Crystal; System; Method; Remark; top filled electronic level, measured from the vacuum level on the side where the atom sits [eV]; Absolute LUMO level on the vacuum scale, atom side [eV]
single Mn atom on freestanding InSe monolayer with one Se vacancy in the top Se layer; deposited from above, final relaxed position, 63 atoms in the periodic sheet; HSE06+rVV10 on r2SCAN+rVV10 geometries; -; -5.35; -4.44
one Zr atom on free-standing pristine monolayer 1H-MoS2; where it lands, in a periodic sheet of 81 atoms; HSE06+rVV10 on r2SCAN+rVV10 geometries; -; -4.71; -3.72
one sodium atom on an unsupported 1H-MoTe2 monolayer with a pair of tellurium vacancies stacked directly above one another in the two faces; adatom at its adsorption site, supercell with 61 sheet atoms; HSE06+rVV10 on r2SCAN+rVV10 geometries; -; -4.72; -3.61
one Li atom on free-standing 1H-MoS2 single layer with one column of S (upper and lower) substituted by O; adatom at its adsorption site, supercell with 81 sheet atoms; HSE06+rVV10 on r2SCAN+rVV10 geometries; the spin state depends on the k-mesh; -4.27; -3.95
one Mo atom on free-standing monolayer 1H-MoS2 with Nb in place of one Mo; adatom at its adsorption site, supercell with 81 sheet atoms; r2SCAN+rVV10; -; -5.11; -4.01
one Ru atom on a perfect, vacancy-free 1T-PtS2 ML sheet (freestanding); adatom at its adsorption site, supercell with 48 sheet atoms; HSE06+rVV10 on r2SCAN+rVV10 geometries; -; -5.70; -4.50
one tin atom on an unsupported 1H-WSe2 monolayer with a pair of selenium vacancies stacked directly above one another in the two faces; adatom at its adsorption site, supercell with 79 sheet atoms; r2SCAN+rVV10; -; -4.90; -4.30
Cs single atom on suspended monolayer h-BN with a single V_N defect; deposited from above, final relaxed position, 71 atoms in the periodic sheet; HSE06+rVV10 on r2SCAN+rVV10 geometries; -; -2.99; -0.99